Computed values

WMoTiSi3 in #38 by MACE-MPA-0 (machine-learned potential) => lowest zone-center optical phonon frequency (negative if imaginary) 97.49 1/cm
SbOF in #33 by PBE+D3(BJ) => lowest zone-center optical phonon frequency (negative if imaginary) 48.79 1/cm, average high-frequency dielectric constant 3.809, directionally averaged long-wavelength refractive index 1.952